Computed values

Mg2CuGa3 [No. 25] by HSE06 -> calculated band gap 0.00 eV
In5AlP6 [No. 156] by r2SCAN+SOC -> calculated band gap 1.34 eV
BeAg2SnSe4 [I-4] by HSE06 -> calculated band gap 1.44 eV
CaCd3Zn [No. 107] by BEEF-vdW -> calculated band gap 0.00 eV
Ag2Al2STe3 [No. 5] by r2SCAN -> calculated band gap 1.71 eV
Cs4AuI2Cl [No. 10] by mTASK -> calculated band gap 5.96 eV
ScSnTe [No. 129], -0.5% (001) biaxial strain by r2SCAN -> calculated band gap 0.00 eV
Ti2WMoS2Se6 [No. 25], +1% (010) biaxial strain by v2-sregTM -> calculated band gap 0.00 eV
HfIrAuIn [No. 216], with the lattice vectors of HfIrCuIn by HSE06 -> calculated band gap 0.00 eV
NiAu2 [I4/mmm] by PBEsol -> calculated band gap 0.00 eV
HfZr3O8 [I-42m] by sX-LDA -> calculated band gap 5.66 eV
2H-CrS2 [P63/mmc] by HSE06+D3 -> calculated band gap 1.29 eV
Rb2PdCl2FBr [Amm2] by GW (G0W0@r2SCAN) -> calculated band gap 4.37 eV
Lu3Cu2AgO6 [No. 12] by HSE06 -> calculated band gap 3.57 eV
InGaB2N4 [No. 38], +3.6% strain along the [010] axis, no transverse cell relaxation by TASK -> calculated band gap 2.47 eV
SiO2 [Ibam] by HISS -> calculated band gap 8.72 eV [observed: SiO2 (phase not stated): band gap = 9.0 eV (indirect)]